Simulation summary

Compound & Symmetry & Case & Theory & Remark & Result \\
\hline
Fe$_{4}$NiGa$_{5}$ & P4/mmm & - & DFT (PBEsol) & - & density of states within about 0.2 eV of the Fermi energy 0.933 states/eV per atom; spin polarisation of the electronic states near the Fermi level -62.64 %; maximum atom-resolved spin moment 0.853 μ_B \\
copper germanium sulfide & Imm2 & - & DFT (LDA) & - & density of states within about 0.2 eV of the Fermi energy 0.106 states/eV per atom \\
SrRu$_{2}$Ga$_{5}$ & Immm & +1.5% shear strain between [010] and [100] & hybrid DFT (HSE06) & - & density of states within about 0.2 eV of the Fermi energy 0.410 states/eV per atom; ΔE vs. the undeformed cell 0.637 meV atom⁻¹; shear stress 0.719 GPa \\
CaLaGaSi & Amm2 & - & hybrid DFT (HSE06) & - & density of states within about 0.2 eV of the Fermi energy 0.308 states/eV per atom; mean carrier speed at the Fermi energy 3.991 10⁵ m/s; Voigt–Reuss–Hill shear modulus 38.92 GPa; aggregate Young's modulus Y (VRH) 94.85 GPa; VRH Poisson's ratio 0.218; aggregate compressional wave velocity V$_{P}$ 4.953 km/s \\
FeB-type MnB & Pnma & -0.75% uniaxial strain along [010] & DFT (PBEsol) & - & density of states within about 0.2 eV of the Fermi energy 0.608 states/eV per atom; spin polarisation of the electronic states near the Fermi level 32.78 %; maximum atom-resolved spin moment 1.823 μ_B; ΔE vs. the undeformed cell 0.650 meV atom⁻¹; uniaxial stress (tension positive) -3.357 GPa \\
ordered Ta$_{0.5}$Nb$_{0.5}$Pd$_{2}$ & Cmmm & -1% biaxial strain in the (001) plane & DFT (PBEsol) & - & density of states within about 0.2 eV of the Fermi energy 0.598 states/eV per atom; ΔE vs. the undeformed cell 4.612 meV atom⁻¹; ⟨σ$_{∥}$⟩ (tension positive) -4.946 GPa \\
In2AgAu3Sn3 & P3m1 & +6.75% shear strain between [11-20] and [0001] & DFT (PBEsol) & doubtful & density of states within about 0.2 eV of the Fermi energy 0.320 states/eV per atom \\
Mn$_{2}$AuSnS$_{4}$ & I$\bar{4}$2m & - & vdW-DF-C09 & - & density of states within about 0.2 eV of the Fermi energy 0.556 states/eV per atom; maximum atom-resolved spin moment 3.728 μ_B \\
Ti$_{5}$Ga$_{2}$C$_{3}$ & R$\bar{3}$m & - & DFT (r2SCAN) & - & density of states within about 0.2 eV of the Fermi energy 0.298 states/eV per atom \\
hafnium disilicide & P6$_{2}$22 & on the lattice of TiSi2 & DFT (LDA) & - & density of states within about 0.2 eV of the Fermi energy 0.330 states/eV per atom \\
Sb2AsTe & R-3m & - & DFT (r2SCAN) & doubtful & density of states within about 0.2 eV of the Fermi energy 0.624 states/eV per atom; mean carrier speed at the Fermi energy 10.13 10⁵ m/s \\
Ru$_{2}$B$_{3}$ & P6$_{3}$/mmc & at 10 GPa & vdW-DF-cx & - & density of states within about 0.2 eV of the Fermi energy 0.198 states/eV per atom \\
CoCu$_{4}$Al$_{2}$ & I4mm & - & optB86b-vdW & - & density of states within about 0.2 eV of the Fermi energy 0.715 states/eV per atom; spin polarisation of the electronic states near the Fermi level -52.06 %; maximum atom-resolved spin moment 1.482 μ_B \\
B2 TiRu & Pm-3m & - & HSEsol & - & density of states within about 0.2 eV of the Fermi energy 0.159 states/eV per atom; mean carrier speed at the Fermi energy 9.109 10⁵ m/s \\
silicon carbide & P$\bar{4}$m2 & - & DFT (PBEsol) & - & density of states within about 0.2 eV of the Fermi energy 0.244 states/eV per atom \\
TiCuGa2 & Cmcm & - & DFT (LDA) & - & density of states within about 0.2 eV of the Fermi energy 0.674 states/eV per atom \\
MgGa & C2/m & - & DFT (LDA) & - & density of states within about 0.2 eV of the Fermi energy 0.376 states/eV per atom; mean carrier speed at the Fermi energy 10.61 10⁵ m/s \\
Mg$_{3}$La$_{4}$Ge & P4/mmm & +1.5% biaxial strain in the (110) plane & DFT (r2SCAN) & - & density of states within about 0.2 eV of the Fermi energy 0.950 states/eV per atom; ΔE vs. the undeformed cell 3.313 meV atom⁻¹; ⟨σ$_{∥}$⟩ (tension positive) 1.170 GPa \\
Sc$_{2}$Cu$_{6}$Ge & C2/m & +3% uniaxial strain along [100] & OFR2 & - & density of states within about 0.2 eV of the Fermi energy 0.440 states/eV per atom \\
ZrPd & P4/nmm & - & DFT (PBEsol) & - & density of states within about 0.2 eV of the Fermi energy 0.842 states/eV per atom; mean carrier speed at the Fermi energy 3.062 10⁵ m/s; VRH Poisson's ratio 0.339; aggregate compressional wave velocity V$_{P}$ 4.752 km/s; transverse sound velocity v$_{t}$ of the polycrystalline aggregate 2.346 km/s; Debye temperature from elastic constants 298.7 K \\
Zr3Co2In3 & P-62m & - & revTPSS & - & density of states within about 0.2 eV of the Fermi energy 0.557 states/eV per atom \\
C40 titanium disilicide & P6$_{2}$22 & at 4.5 GPa & hybrid DFT (HSE06) & - & density of states within about 0.2 eV of the Fermi energy 0.300 states/eV per atom \\
UIrGa5 & P4/mmm & - & DFT (r2SCAN) & - & density of states within about 0.2 eV of the Fermi energy 0.406 states/eV per atom \\
NbPt$_{3}$ & I4/mmm & - & DFT (PBEsol) & - & density of states within about 0.2 eV of the Fermi energy 0.517 states/eV per atom; mean carrier speed at the Fermi energy 4.665 10⁵ m/s \\